the gas-phase reaction Al(CH2CHCH2)(N(CH3)2)2 → Al(CH2CHCH)(N(CH3)2) + HN(CH3)2
functional: r²SCAN-D4//PBE0-D3(BJ)
remark: the same calculation in ωB97M-V missed its lab check on main-group barriers; the saddle lies below the separated products
ΔH‡_298 (single step): 138.4 kJ/mol

gas-phase reaction AlH2(OEt) → AlH + EtOH
functional: CCSD(T)//PBE0-D3(BJ)
remark: not checked against measurements
ΔH^‡(298 K), single step: 296.3 kJ/mol

gas-phase reaction AlH3 + HF → AlH2F + H2
functional: ωB97M(2)//PBE0-D3(BJ)
remark: not checked against measurements; the reactants first form a complex; the barrier from the reactants' complex may be much higher
enthalpy of activation, ΔH‡, at T = 298 K for a single step, with separated reactants as the zero of enthalpy: -31.5 kJ/mol

the gas-phase reaction SiH3(NEt2) + HF → SiH3F + HNEt2
functional: PBE0-D3(BJ)
remark: not checked against measurements; the barrier from the reactants' complex may be much higher
enthalpy of activation, ΔH‡, at T = 298 K for a single step, with separated reactants as the zero of enthalpy: 1.1 kJ/mol
activation entropy at 298 K and 1 bar for a single step, relative to separated reactants: -160 J/(mol K)

the gas-phase reaction SiH(NMe2)3 + HF → SiF(NMe2)3 + H2
functional: ωB97M(2)//PBE0-D3(BJ)
remark: not checked against measurements; the barrier from the reactants' complex may be much higher
enthalpy of activation, ΔH‡, at T = 298 K for a single step, with separated reactants as the zero of enthalpy: 109.0 kJ/mol

gas-phase reaction CoCl2 + SiH4 → CoHCl + SiH3Cl
functional: CCSD(T)//PBE0-D3(BJ)
remark: not checked against measurements; oxidative addition wasn't searched
enthalpy of activation, ΔH‡, at T = 298 K for a single step, with separated reactants as the zero of enthalpy: 76.4 kJ/mol

gas-phase reaction between TiCl4 and SiCl2 yielding the insertion product Ti(SiCl3)Cl3
functional: PW6B95-D3(BJ)//ωB97X-D3(BJ)
remark: the same calculation in ωB97M-V missed its lab check on activation energies; a lower saddle may exist
ΔH‡ (298 K, singlet path, vs. separated reactants): -11.4 kJ/mol

gas-phase reaction YCp3 + H2O → YCp2(OH) + CpH
functional: r²SCAN-D4//PBE0-D3(BJ)
remark: not checked against measurements; the saddle lies below the separated products; the barrier from the reactants' complex may be much higher
enthalpy of activation, ΔH‡, at T = 298 K for a single step, with separated reactants as the zero of enthalpy: -6.8 kJ/mol

gas-phase reaction GeEt4 + HF → GeEt3F + C2H6
functional: PBE0-D3(BJ)
remark: not checked against measurements; the barrier from the reactants' complex may be much higher
enthalpy of activation, ΔH‡, at T = 298 K for a single step, with separated reactants as the zero of enthalpy: 136.3 kJ/mol
activation entropy at 298 K and 1 bar for a single step, relative to separated reactants: -136 J/(mol K)

gas-phase reaction Cu(dmap)2 → CuH(dmap) + CH3N(CH3)CH2C(CH3)O, dmap: 1-dimethylamino-2-propoxide
functional: optB88-vdW//PBE0-D3(BJ)
remark: the same calculation in ωB97M-V missed its lab check on main-group barriers; the saddle lies below the separated products
ΔH‡_298 (single step): 123.7 kJ/mol

the gas-phase reaction Nb(OtBu)5 + NH3 → Nb(NH2)(OtBu)4 + tBuOH
functional: ωB97M-V//PBE0-D3(BJ)
remark: not checked against measurements; the saddle lies below the separated products; the barrier from the reactants' complex may be much higher
enthalpy of activation, ΔH‡, at T = 298 K for a single step, with separated reactants as the zero of enthalpy: 16.6 kJ/mol
GTS − ΣG(separated reactants) at 298 K and 1 bar, one step: 68 kJ/mol
GTS − ΣG(separated reactants) at 500 K and 1 bar, one step: 103 kJ/mol
GTS − ΣG(separated reactants) at 700 K and 1 bar, one step: 138 kJ/mol

the gas-phase reaction WMe6 + NH3 → WMe5(NH2) + CH4
functional: PBE0-D3(BJ)
remark: not checked against measurements; the barrier from the reactants' complex may be much higher
enthalpy of activation, ΔH‡, at T = 298 K for a single step, with separated reactants as the zero of enthalpy: 58.5 kJ/mol
activation entropy at 298 K and 1 bar for a single step, relative to separated reactants: -170 J/(mol K)

gas-phase reaction Mo(NEtMe)5 → Mo(NHMe)(NEtMe)4 + C2H4
functional: ωB97M(2)//PBE0-D3(BJ)
remark: not checked against measurements
ΔH^‡(298 K), single step: 263.7 kJ/mol

gas-phase reaction between SiCl(CH3)3 and SiCl2 yielding the insertion product CH3Si(CH3)2SiCl3
functional: PW6B95-D3(BJ)//ωB97X-D3(BJ)
remark: the same calculation in ωB97M-V missed its lab check on activation energies
ΔH‡ (298 K, singlet path, vs. separated reactants): 40.6 kJ/mol

gas-phase reaction HfCl4 + Si(OH)2(OSiH3)2 → Hf(OSi(OH)(OSiH3)2)Cl3 + HCl, second reactant: a molecular model of a geminal silanol; surface modeled: silica
functional: ωB97M-V//ωB97X-D3(BJ)
remark: not checked against measurements; the saddle lies below the separated products; another of the model's groups binds in the highest saddle, which may lie too low
ΔH‡ (298 K, singlet path, vs. separated reactants): -29.2 kJ/mol

gas-phase reaction Si(CH3)2(N(CH3)2)2 + Si(OH)(NH2)3 → Si(CH3)2(N(CH3)2)(OSi(NH2)3) + HN(CH3)2, second reactant: a molecular model of a silanol on nitride; surface modeled: silicon nitride
functional: r²SCAN-D4//ωB97X-D3(BJ)
remark: not checked against measurements; part of the path wasn't followed, so the barrier may be higher
ΔH‡ (298 K, singlet path, vs. separated reactants): 51.7 kJ/mol

gas-phase reaction SiH2I2 + HCOOH → SiHI2OCHO + H2
functional: PW6B95-D3(BJ)//ωB97X-D3(BJ)
remark: the same calculation in ωB97M-V missed its lab check on activation energies
ΔH‡ (298 K, singlet path, vs. separated reactants): 85.4 kJ/mol

the gas-phase ligand exchange MoH2Cp2 + Al(C2H5)3 → MoH(C2H5)Cp2 + AlH(C2H5)2
functional: r²SCAN-D4//ωB97X-D3(BJ)
remark: not checked against measurements
ΔH‡ (298 K, singlet path, vs. separated reactants): 129.8 kJ/mol

TaCl5 + SiHCl3 → Ta(SiCl3)Cl4 + HCl (silylation, gas phase)
functional: ωB97M-V//ωB97X-D3(BJ)
remark: not checked against measurements
ΔH‡ (298 K, singlet path, vs. separated reactants): 151.5 kJ/mol

abstraction reaction MoO2Br2 + CH3 → MoO2Br + CH3Br in the gas phase
functional: ωB97M-V//ωB97X-D3(BJ)
remark: this method missed its lab check on activation energies
activation enthalpy at 298 K relative to the separated reactants on the doublet surface: 44.9 kJ/mol

gas-phase reaction InMe2(OiPr) + NH3 → InMe(NH2)(OiPr) + CH4
functional: CCSD(T)//PBE0-D3(BJ)
remark: not checked against measurements; the barrier from the reactants' complex may be much higher
enthalpy of activation, ΔH‡, at T = 298 K for a single step, with separated reactants as the zero of enthalpy: 89.9 kJ/mol

gas-phase reaction Al(CH3CH(CH2)CH3)2(hfac) → AlH(CH3CH(CH2)CH3)(hfac) + CH3C(CH2)CH3, hfac: hexafluoroacetylacetonate
functional: r²SCAN+rVV10//PBE0-D3(BJ)
remark: the same calculation in ωB97M-V missed its lab check on main-group barriers
ΔH‡_298 (single step): 167.3 kJ/mol

H + RhCl3 → HCl + RhCl2 (abstraction, gas phase)
functional: ωB97M-V//ωB97X-D3(BJ)
remark: this method missed its lab check on activation energies; a ground state's spin is unsure
enthalpy of activation at 298 K relative to the separated reactants on the quartet path: -155.5 kJ/mol

gas-phase reaction TaF5 + H2S → TaF4(SH) + HF
functional: ωB97M(2)//PBE0-D3(BJ)
remark: not checked against measurements; the saddle lies below the separated products; the barrier from the reactants' complex may be much higher
enthalpy of activation, ΔH‡, at T = 298 K for a single step, with separated reactants as the zero of enthalpy: 34.9 kJ/mol